Computed values

formula  symmetry  functional  result
Pt4PdNi5  P4/mmm, #123  EAM (force field)  volume 12.7 Å³ per atom
Ag3Sn2Sb  P4/mmm, #123  vdW-DF2  refractive index at 193 nm 0.580; extinction coefficient at 193 nm 1.682